Simulation summary

MACE-MPA-0 (machine-learned potential) gives Ba2Ti2PN3 in Imma a formation energy per atom of -1.15 eV/atom.
HSE06 gives a Rh2Pt(0001) slab in P-3m1 (19.9 Å film) a theoretical energy band gap of 0.00 eV.
HSE06 gives a Cd3ZnS3Se(010) slab in Cm (8.1 Å film) a theoretical direct band gap of 2.866 eV.
LDA gives Nb6SnPb in Pm-3 a cell volume per atom of 17.9 Å3/atom.